Calculated properties

| crystal | space group | theory | magnetic moment [μB per atom] |
|---|---|---|---|
| trigonal VBO4 | #152 | DFT-r2SCAN | 0.0 |
| tetragonal Ir4Ga | #139 | DFT-PBEsol | 0.0 |
| monoclinic MoOsIr2 | #10 | DFT-r2SCAN | 0.0 |
| cubic In4SbAs3 | #215 | r2SCAN+rVV10 | 0.0 |
| orthorhombic GeAs | #64 | DFT-r2SCAN | 0.0 |
| tetragonal SrLaPt6P2 | #99 | DFT-r2SCAN | 0.0 |
| CsRu2Sb2 | I4/mmm | DFT-r2SCAN | 0.0 |
| tetragonal HfNi2Pt | #123 | DFT-r2SCAN | 0.0 |